DFT results

We ran r2SCAN-L on BaMgAg in P4/nmm (remark: doubtful: it includes the strain energy of another functional's geometry) and found that its formation energy from the elements is -0.2 eV per atom.
We ran HSE06+D3(BJ) on rhombohedral ZrTeHI in R3m, #160 (remark: doubtful: it includes the strain energy of another functional's geometry) and found that its formation energy from the elements is -1.1 eV per atom.
We ran GGA-PBEsol on hexagonal Pd2RuMg3Ge3 in P-62m, #189 and found that its formation energy from the elements is -0.5 eV per atom.
We ran HSE on cubic Al4Ru5Co3Ta4 in P-43m, #215 (remark: doubtful: it includes the strain energy of another functional's geometry) and found that its formation energy from the elements is -0.8 eV per atom.
We ran PET-OMAD-S (machine-learned potential) on triclinic GaAl2Zn3Au3Ti3 in P-1, #2 and found that its formation energy from the elements is -0.4 eV per atom.
When rhombohedral BiTi4Sb3 in R3, #146 is calculated with r²SCAN, the formation energy from the elements is -0.4 eV per atom.
We ran AM05 on Cu3Sc3SiSe8 in P-4 (remark: doubtful: it includes the strain energy of another functional's geometry) and found that its formation energy from the elements is -0.8 eV per atom.
We ran HSE on CaInGe in P63/mmc and found that its formation energy from the elements is -0.4 eV per atom.
We ran HSE on tetragonal RuMn4Hf5 in P4/mmm, #123 (remark: doubtful: it includes the strain energy of another functional's geometry) and found that its formation energy from the elements is 0.0 eV per atom.
We ran LDA on monoclinic NbTi2Te6 in C2/m, #12 (remark: doubtful: it includes the strain energy of another functional's geometry) and found that its formation energy from the elements is -0.6 eV per atom.
When monoclinic Al2GaIn3Mn6 in Cm, #8 is calculated with r²SCAN, the formation energy from the elements is -0.1 eV per atom.
When rhombohedral AlTiCl6 in R-3, #148 is calculated with GGA-PBEsol, the formation energy from the elements is -1.5 eV per atom.
When Mn2Fe9Co in P-6m2 is calculated with SevenNet-l3i5 (machine-learned potential) (remark: not the ground state), the formation energy from the elements is -0.1 eV per atom.
When monoclinic ZnLi2Cu2Au4 in C2/m, #12 is calculated with r2SCAN+SOC, the formation energy from the elements is -0.3 eV per atom.
When Sc3GeS2 in P-3m1 is calculated with SG4 (remark: doubtful: it includes the strain energy of another functional's geometry), the formation energy from the elements is -1.6 eV per atom.
When monoclinic ordered Zn0.2Cd0.2Hg0.6S0.2Te0.8 in Cm, #8 is calculated with GGA-PBEsol, the formation energy from the elements is -0.2 eV per atom.
When monoclinic PbIn2HgI2Cl2 in Cm, #8 is calculated with PET-OMat-S+D3(BJ) (machine-learned potential), the formation energy from the elements is -0.9 eV per atom.
We ran N12 on tetragonal ordered ScHf0.5Zr2.5N4 in I4/mmm, #139 and found that its formation energy from the elements is -1.7 eV per atom.
We ran PET-OMat-S (machine-learned potential) on B19′ PdTi and found that its formation energy from the elements is -0.5 eV per atom.
When monoclinic Pt2HfS3Se3 in Cm, #8 is calculated with r2SCAN+D3(BJ), the formation energy from the elements is -0.8 eV per atom.
When Hf5Fe4Ga in P4/mmm is calculated with r²SCAN (remark: doubtful), the formation energy from the elements is -0.2 eV per atom.
We ran r²SCAN on tetragonal Sr2OPo in P4/nmm, #129 and found that its formation energy from the elements is -2.4 eV per atom.
We ran r2SCAN+rVV10 on tetragonal CdFrP in P4/nmm, #129 (remark: doubtful: it includes the strain energy of another functional's geometry) and found that its formation energy from the elements is -0.4 eV per atom.
When triclinic ordered NbMo0.5W0.5S3Se in P1, #1 is calculated with r2SCAN+rVV10 (remark: doubtful: it includes the strain energy of another functional's geometry), the formation energy from the elements is -1.1 eV per atom.
We ran HSE on Ir4Sb4TeS3 in R3 and found that its formation energy from the elements is -0.6 eV per atom.
When rhombohedral scandium(III) iodide in R-3, #148 is calculated with r2SCAN+D3(BJ)-ATM+SOC, the formation energy from the elements is -1.7 eV per atom. Experiment gives ScI3 (R-3) a formation enthalpy of -552 kJ/mol (FeCl3 type, 298 K).
We ran rMS-RPBEl on monoclinic SnSe3 in P21/m, #11 (remark: doubtful: it relaxed to a cell whose proportions differ from the given one's by over 8%) and found that its formation energy from the elements is -0.1 eV per atom.
When Mo2Cr3C2 in C2/m is calculated with PET-OMat-S (machine-learned potential), the formation energy from the elements is -0.1 eV per atom.
When trigonal TiWC2 in P31m, #157 is calculated with r2SCAN+SOC, the formation energy from the elements is -0.1 eV per atom.
When Nb2VW9 in Immm is calculated with PET-OMAD-S (machine-learned potential), the formation energy from the elements is 0.0 eV per atom.
We ran N12 on Ga8Te5S3 in Pm (remark: doubtful: it includes the strain energy of another functional's geometry) and found that its formation energy from the elements is -0.4 eV per atom.
When orthorhombic ordered V2Al0.25Ga0.75 in Immm, #71 is calculated with r²SCAN, the formation energy from the elements is -0.2 eV per atom.